Computed values

At the r²SCAN+rVV10//rev-vdW-DF2 level, the reaction Hf(NH)F4* → Hf(HF)NF3* on Hf/N-terminated HfN(100) (remark: this method puts whole depositions too far uphill) shows a reaction energy at infinite separation of the adsorbed species of 2.80 eV. At the r²SCAN on r²SCAN+rVV10 geometries level, the reaction Si-O + NH3 → Si-NH2 + H-O of one molecule with one Si-O bond in HfSiO4 (amorphous) (attack at the Si of one SiO4 unit, 1.62 Å bond taken as typical, leaving O shared by 2 Si with a bridging angle of 133°) (remark: the same calculation in r2SCAN+rVV10 missed its lab check on reaction energies; a learned potential made the glass; other bonds change too; the search is unsure in glasses with a metal; the search may have missed a lower form) shows an energy of reaction from the separated gas molecule and glass, negative when energetically favored of -0.29 eV. At the rev-vdW-DF2//r²SCAN+rVV10 level, the ligand transfer O* + NbF5 → O-NbF4* + F*, which hands F to a top In atom (originally bonded to 5 O) on clean (111) surface of bixbyite In2O3 (periodic surface cell, 1.78 nm² in area) (remark: not checked against measurements; a halogen has also taken the site of a surface O) shows a reaction energy ΔE = E(product) − E(separated reactants), most favorable site found of -1.52 eV. At the RPBE//rev-vdW-DF2 level, the reaction Al(CH3CH(CH2)CH3)(iPr-amd)* → Al(iPr-amd)* + CH3CH(CH2)CH3* on Al-terminated NiAl(100) (iPr-amd: N,N'-diisopropylacetamidinate) (remark: this method puts whole depositions too far uphill) shows a reaction energy at infinite separation of the adsorbed species of 0.02 eV. At the optB88-vdW//rev-vdW-DF2 level, the reaction SiN(CH3)2* + H* → HN(CH3)2* + Si* on Si-terminated HfSi(210) (axes b < c < a) (remark: not checked against measurements) shows a reaction energy at infinite separation of the adsorbed species of -0.04 eV. According to r²SCAN+rVV10//rev-vdW-DF2, HI_ads + O_ads -> OH_ads + I_ads on CoSi2(110) (mixed Co/Si-terminated) (remark: not checked against measurements) has a reaction energy at infinite separation of the adsorbed species of -0.88 eV. At the RPBE//rev-vdW-DF2 level, the elementary step [CH3][N]1[Si]2[N]([CH3])[C]12[CH3]* → cyclo[C(CH3)N(CH3)SiN(CH3)]* on the Co(0001) surface (remark: not checked against measurements) shows a reaction energy at infinite separation of the adsorbed species of 1.37 eV. According to rev-vdW-DF2, surface decomposition of Ir(CH2CHCH)* to Ir* + CH2CHCH* over Ir(100) (remark: this method puts whole depositions too far uphill) has a reaction energy at infinite separation of the adsorbed species of -0.09 eV. At the optB88-vdW//rev-vdW-DF2 level, Mo(NH3)(PF3)5* → Mo(NH3)(PF3)4* + PF3* on the Mo/N-terminated β-Mo2N(001) surface (remark: this method puts whole depositions too far uphill) shows a reaction energy at infinite separation of the adsorbed species of -1.74 eV. At the optB88-vdW//rev-vdW-DF2 level, the reaction AlH2(Cp)* → AlH(Cp)* + H* on Al-terminated Ni2Al3(10-11) (remark: this method puts whole depositions too far uphill; an adsorbate's ring lies on the surface, and has nearly left its metal) shows a reaction energy at infinite separation of the adsorbed species of -0.07 eV. According to rev-vdW-DF2 on r²SCAN+rVV10 geometries, the reaction Si-C + HCl → Si-Cl + H-C of one molecule with one Si-C bond in amorphous SiC:H with a hydrogen content of 42 at.% (simulation cell Si40C44H60) (one representative site: d(Si–C) = 1.95 Å, attacked Si neighbors 1 H + 3 C, leaving C neighbors 4 Si, ∠Si–C–Si = 108°, 109°, 110° from this bond) (remark: the same calculation in r2SCAN+rVV10 missed its lab check on reaction energies; the glass is a bond-switching model) has an energy of reaction from the separated gas molecule and glass, negative when energetically favored of -0.07 eV. According to rev-vdW-DF2, the splitting of surface-bound CH3C(CH2)N into surface-bound CH3C(CH)N and one hydrogen adatom on the nickel/silicon-terminated (010) face of NiSi (b the shortest axis, c the longest) (remark: not checked against measurements) has a reaction energy at infinite separation of the adsorbed species of 0.14 eV.